## La$_3$NiAl$_5$ (#157), neutral Al vacancy (6-fold site), 27-site supercell
DFT-PBEsol results
density of electronic states g(E) within roughly 0.4 eV on either side of the Fermi level: 0.693 states/eV per atom

## MgTi4SnC2 (P-6m2), Pb substituting for Sn, 1 in 4
DFT-PBEsol results
density of electronic states g(E) within roughly 0.4 eV on either side of the Fermi level: 0.596 states/eV per atom

## MgYSn$_2$ (#123), neutral Mg antisite on the Sn site, 32-site supercell
MS-B86bl results
density of electronic states g(E) within roughly 0.4 eV on either side of the Fermi level: 0.474 states/eV per atom

## A15 Cr$_3$Rh
DFT-r2SCAN results
density of electronic states g(E) within roughly 0.4 eV on either side of the Fermi level: 1.396 states/eV per atom

## ZrTiV$_2$N$_4$ (#160), Ni substituting for vanadium (site 1 of 4), 8.33% Ni substitution
DFT-r2SCAN results
remark: doubtful: the cells may differ in a second way, such as a distortion that only some of them made, so their differences needn't come from the stated change
density of electronic states g(E) within roughly 0.4 eV on either side of the Fermi level: 0.525 states/eV per atom

## Hf$_5$TaC$_2$ (#156)
HISS results
density of electronic states g(E) within roughly 0.4 eV on either side of the Fermi level: 0.523 states/eV per atom

## SrMgCu$_{10}$ (#47), Ag substituting for Cu (site 4 of 5), substitution level 1/40
PBEsol+D3(BJ) results
density of electronic states g(E) within roughly 0.4 eV on either side of the Fermi level: 0.340 states/eV per atom

## La5Pb3Se (P63/mcm), neutral Pb vacancy, 36-atom cell
HSE12 results
density of electronic states g(E) within roughly 0.4 eV on either side of the Fermi level: 0.595 states/eV per atom

## PdNiSb (#216), Ge substituting for Sb, substitution level 1/8
DFT-HSE06 results
density of electronic states g(E) within roughly 0.4 eV on either side of the Fermi level: 0.465 states/eV per atom

## MgZrPdZn (#216), neutral Mg vacancy, 32-site supercell
OFR2 results
density of electronic states g(E) within roughly 0.4 eV on either side of the Fermi level: 0.521 states/eV per atom

## La2RuPt3As4 (P-4m2)
vdW-DF-cx results
density of electronic states g(E) within roughly 0.4 eV on either side of the Fermi level: 0.533 states/eV per atom

## MgCo$_3$O$_6$ (#12)
DFT-r2SCAN results
density of electronic states g(E) within roughly 0.4 eV on either side of the Fermi level: 0.487 states/eV per atom
spin polarisation of the electronic states near the Fermi level: -62.54 %
largest single-site spin moment (m$_{max}$): 0.269 μB

## Ge$_9$C (#8), neutral Ge vacancy (site 4 of 5), 30-site supercell
HSE03 results
density of electronic states g(E) within roughly 0.4 eV on either side of the Fermi level: 0.180 states/eV per atom

## Pt$_2$Ni$_3$ (#139), Cu substituting for Pt, substitution level 1/10
r²SCAN+rVV10 results
density of electronic states g(E) within roughly 0.4 eV on either side of the Fermi level: 1.076 states/eV per atom
spin polarisation of the electronic states near the Fermi level: -60.72 %
M$_{tot}$ per cell: 14.05 μB
largest single-site spin moment (m$_{max}$): 0.854 μB

## MoMnFeAl (#99), vanadium substituting for Mn, substitution level 1/8
DFT-PBEsol results
density of electronic states g(E) within roughly 0.4 eV on either side of the Fermi level: 0.732 states/eV per atom

## Ni$_2$PdSn$_4$ (#12)
HISS results
density of electronic states g(E) within roughly 0.4 eV on either side of the Fermi level: 0.258 states/eV per atom

## AgSO4 (P-1), Br substituting for S, 1 in 6
v2-sregTM results
density of electronic states g(E) within roughly 0.4 eV on either side of the Fermi level: 0.327 states/eV per atom

## Ir$_4$InSe$_8$ (#119), Ru substituting for Ir, substitution level 1/8
OFR2 results
density of electronic states g(E) within roughly 0.4 eV on either side of the Fermi level: 0.433 states/eV per atom

## CoNi$_5$S$_8$ (#216), Se substituting for S (next to 4 Ni), 12.5% Se substitution
SCAN+rVV10 results
density of electronic states g(E) within roughly 0.4 eV on either side of the Fermi level: 0.538 states/eV per atom

## W3MoCrN5 (P3m1), Zr substituting for W (site 2 of 3), 1 in 12
MS-PBEl results
density of electronic states g(E) within roughly 0.4 eV on either side of the Fermi level: 0.632 states/eV per atom

## GdOs$_2$Si$_2$ (#139), Au substituting for Os, substitution level 1/10
HSEsol results
density of electronic states g(E) within roughly 0.4 eV on either side of the Fermi level: 0.328 states/eV per atom
spin polarisation of the electronic states near the Fermi level: -4.74 %
M$_{tot}$ per cell: 35.83 μB
largest single-site spin moment (m$_{max}$): 7.115 μB

## HfNbTi$_2$O$_8$ (#25)
DFT-r2SCAN results
density of electronic states g(E) within roughly 0.4 eV on either side of the Fermi level: 0.425 states/eV per atom

## Mg$_{12}$PtIn$_3$ (#123), Sn substituting for In (site 2 of 2), substitution level 1/6
DFT-r2SCAN results
density of electronic states g(E) within roughly 0.4 eV on either side of the Fermi level: 0.380 states/eV per atom

## ZrCo$_2$Zn (#225), neutral Zr vacancy, 32-site supercell
MVS results
density of electronic states g(E) within roughly 0.4 eV on either side of the Fermi level: 0.818 states/eV per atom